First-principles data

* MgO (magnesium oxide) in Fm3̄m, #225, Na–vacancy complex (Na_Mg–Vac_Mg), charge +1, spin 2, about C2v symmetry, nucleus: O with 6 Mg at 2.07 to 2.14 Å, 2.81 Å from the atom with the most spin, mean of 2 alike: HSE06 net p spin on the atom (in its PAW sphere) 0.054 electrons
* amorphous oxide of Ga and Zn in the atomic ratio 1:2, H atom (neighbours Ga at 1.67 Å (which has 4 O), Zn at 1.75 Å (3 O); nearest O at 2.75 and 2.92 Å) at an O vacancy holding one H (charge 0; as H on metal; the missing O was bonded to 2 Ga and 1 Zn; nearest metals Zn at 1.7 Å, Ga at 2.1 Å, Ga at 2.1 Å, Ga at 3.4 Å and Zn at 3.4 Å): HSE06 on r²SCAN geometries (remark: not checked against measurements; a learned potential made the glass; it may ionize in a larger cell; this form is never the stable one in HSE06) isotropic ¹H hyperfine coupling 47.1 MHz, principal ¹H hyperfine value (smallest in size) 37.9 MHz, principal ¹H hyperfine value (middle in size) 39.4 MHz, principal ¹H hyperfine value (largest in size) 64.0 MHz
* gas-phase protolysis Mo(CH2CHCH2)Cp(CO)2 + (CH3)3CNH2 → Mo((CH3)3CNH)Cp(CO)2 + CH3CHCH2: PW6B95-D3(BJ)//ωB97X-D3(BJ) (remark: the same calculation in ωB97M-V missed its lab check on transition metals' reaction enthalpies) reaction enthalpy at 298 K 45.5 kJ/mol
* B4 zinc oxide, Ag–In complex (Ag_Zn–In_Zn), charge +1, spin 1/2, about C1 symmetry, nucleus: O with 3 Zn at 1.97 to 1.98 Å and 1 Ag at 2.19 Å, 2.19 Å from the atom with the most spin: HSE06 principal ¹⁷O hyperfine value (smallest in size) -15.0 MHz, principal ¹⁷O hyperfine value (middle in size) -15.1 MHz, principal ¹⁷O hyperfine value (largest in size) -106 MHz, core-polarization part of the isotropic ¹⁷O hyperfine coupling 26.1 MHz
* an O dangling bond (backed by two Al) near the interface of amorphous Al2O3 on monolayer MoS2, 1.6 Å into the amorphous Al2O3 from interface 1, total charge 0, reaction: O-H + H′2 → O-H′ + HH′: RPBE (remark: one path at one site in one model; an end point may not be fully relaxed; the path dips below its start; not checked against measurements) energy of the initial state relative to the neutral passivated site alone and H2 in the gas 0.23 eV
* clean (112̄0) surface of AlN, reaction CBr4(g) → CBr3* + Br* (dissociative adsorption; CBr3 goes to the N atom and Br to the Al atom) at two bonded surface atoms (bare Al and bare N), computational cell spanning 1.07 nm^2: r²SCAN+rVV10 zero-point correction to the adsorption energy before reaction 0.01 eV, zero-point correction to the reaction energy (from the separated reactants to the product) 0.00 eV
* β-ZrF4(100) with one added ZrF4 unit, reaction Zr* + THF(g) → Zr(THF)* at the added Zr atom (originally bonded to 6 F), 1.54 nm² cell: ωB97M-V//r²SCAN+rVV10 (remark: not checked against measurements) reaction energy of the ligand's uptake -1.55 eV
* a single Ge adatom on Ir(100): RPBE (remark: the same calculation in r2SCAN+rVV10 missed its lab check on barriers) hopping diffusion barrier in the easiest direction 0.782 eV, barrier for exchange with a surface atom 1.340 eV
* (101) face of α-cristobalite (SiO₂) bearing 4.9 single silanols (≡Si–OH) per square nanometre, reaction O-GeF3* + H2O → O-GeF2(OH)* + HF (co-reactant's ligand exchange; following O-H* + GeF4 → O-GeF3* + HF; the grafted Ge is bonded to one O of the surface), computational cell spanning 1.63 nm^2: r²SCAN+rVV10 (remark: this method missed its lab check on barriers; a higher saddle may lie on the way) activation barrier (from the adsorbed state) 0.41 eV, transition-state energy (relative to the separated reactants) -0.46 eV, reverse barrier (from the adsorbed products) 0.30 eV, overall barrier (largest rise from any state to a later one, desorption included) 0.84 eV
* monoclinic gallium oxide, Ba at the Ga position, Ga tetrahedral site, q = -1, defect density 1e20 cm⁻³, without phonon–carrier scattering: PBEsol (partly with r²SCAN force constants) + T-matrix and Boltzmann transport (remark: the same calculation in r2SCAN missed its lab check on dopants that give free carriers; the longest shear waves are probably too slow) mean phonon-defect scattering rate from the mass change alone (1 THz) 0.096 ns⁻¹
* ZnF₂ (110), reaction Zn(acnac)2* → Zn vacancy + Zn(acnac)2(g) (acnac = 4-iminopent-2-en-2-olate) at a top Zn atom (originally bonded to 5 F), in-plane supercell area: 1.65 nm2: HSE06-D3(BJ)//r²SCAN+rVV10 (remark: not checked against measurements; a state may be metastable) desorption energy of the etch product 2.56 eV
* Ti_Ru substitutional defect at the coincidence-site interface of RuAl(110) and cubic (3C) SiC(111) with Si termination, 1 solute per 1.64 nm², 13:20 surface unit cell match, twist angle 16.1°, SiC strain 0.8% and -1.3%: r2SCAN (remark: not checked against measurements; an idealized interface, with no sites tried inside the SiC; the host has moments that may be an artifact) segregation energy from a substitutional site in bulk RuAl (negative if bound) (most stable site) -0.39 eV
* interstitial Rh atom in a-SiO₂ with an OH:Si ratio of 1:6, total cell charge 0, mean over cells of the lowest-energy site: HSE06 on r²SCAN geometries (remark: not checked against measurements; the glass is a bond-switching model) solution energy (against a free Rh atom) -1.46 eV
* gas-phase dissociation Se(NHMe)(NEtMe) → Se(NEtMe) + NHMe: CCSD(T)//ωB97X-D3(BJ) (remark: not checked against measurements) bond dissociation energy at 0 K 2.07 eV
* decomposition of adsorbed SiH₂Cl₂ to adsorbed SiH₂Cl and adsorbed Cl on silicon-terminated C54 TiSi₂(111) with 5.9 preadsorbed iodine atoms per square nanometer, periodic surface cell of 1.36 square nanometres: optB88-vdW//rev-vdW-DF2 (remark: the same calculation in rev-vdW-DF2 missed its lab check on clean surfaces' barriers; the layer has a lower arrangement that the search missed; the surface itself rearranges; counts from the reactant's rearranged layer; the saddle is mainly another motion than the bond's breaking) energy of the transition state relative to the gas-phase reactant 0.92 eV
* cleavage of hydrogen from surface-bound AlH(CH₃)₂Cl, with Al(CH₃)₂Cl and H both staying adsorbed, on NiAl(100) terminated by aluminum: RPBE//rev-vdW-DF2 (remark: a bond is so stretched that an adsorbate may be little more than its pieces) activation barrier from the adsorbed reactant 0.67 eV